First-principles data

PBEsol (partly with r²SCAN force constants) + T-matrix and Boltzmann transport predicts that O at the Ge position in zinc-blende GeSi (ordered structure, neutral defect, O relaxed off-site, resembling an interstitial–vacancy pair, defect concentration 1×10²⁰ cm⁻³) (remark: the same calculation in r2SCAN missed its lab check; from a small supercell, whose images affect the defect strongly; the real, disordered material conducts heat much less well; sensitive to a small gap between the defect's levels) has a lattice thermal conductivity at room temperature with a boundary scattering length of 20 nm of 5.87 W/(m K), a lattice thermal conductivity at room temperature with a boundary scattering length of 100 nm of 10.0 W/(m K) and a lattice thermal conductivity at room temperature with a boundary scattering length of 1000 nm of 16.4 W/(m K). ωB97M-V//ωB97X-D3(BJ) gives the gas-phase dissociative electron attachment e⁻ + Ru(CO)(PMe3) → Ru(PMe3)⁻ + CO (remark: not checked against measurements; far from the other functionals; a ground state's spin is unsure; spin-contaminated) a reaction threshold energy from thermochemistry at 0 K of 1.62 eV. PBE0-D3(BJ)/SMD//B3LYP-D4 gives the aqueous cleavage of the In-O bond of In(OH)2(H2O)-OZn(OH)(H2O)2 (a cluster model of an oxide of In, Ga, Zn or Sn, such as IGZO or ITO) by HF (pathway with the entering group first bound to the metal, at 1 M etchant with 3 more explicit waters) (remark: this method missed its lab check; includes the metal's uptake of water; the metal may hold too few waters; forms with a further bridge, which can be much lower, were left out) a Gibbs free energy of the reactant complex relative to the separated reactants at 25 °C of -36.4 kJ mol⁻¹, a ΔG‡(TS1) vs. separated reactants (In–F formation, 25 °C) of -2.9 kJ mol⁻¹, a free energy of intermediate 1 (bond not yet cleaved, new ligand other than water bound to the metal) at 25 °C with respect to the separated reactants of -35.6 kJ mol⁻¹, a Gibbs free energy of TS2 (2 H transfers) relative to the separated reactants at 25 °C of -5.3 kJ mol⁻¹, a second-intermediate free energy referenced to the free reactants (bond not yet broken, entering group other than water bonded to the metal, 25 °C) of -10.9 kJ mol⁻¹ and a TS3 free energy vs. free reactants (In-O bond rupture, 25 °C) of -6.2 kJ mol⁻¹. B2GP-PLYP-D3(BJ)//ωB97X-D3(BJ) gives dissociative ionization of gaseous TaF₃(NH₂) into TaF₂(NH₂) + F⁺ + 2 e⁻ by electron impact (remark: not checked against measurements) a reaction threshold energy from thermochemistry at 0 K of 23.12 eV.